First-principles data

| Crystal | Symmetry | Functional | Remark | Highest optical phonon frequency at Γ [cm-1] |
|---|---|---|---|---|
| MgZrAuZn | F4̄3m, cubic | PET-OMat-S (machine-learned potential) | without LO-TO splitting | 236 |
| RuRh₃ | Pmmm, orthorhombic | r2SCAN meta-GGA | without LO-TO splitting | 229 |